{"compound": "TlO", "space_group": "#166", "method": "r²SCAN", "magnetic moment per atom [μ_B/atom]": 0.00}
{"compound": "UNpSe5", "space_group": "#105", "method": "r²SCAN", "D_calc [g/cm^3]": 8.81, "cohesive energy of the solid [eV atom⁻¹]": 4.62, "electronic DOS g(E_F) [per eV per atom]": 0.33}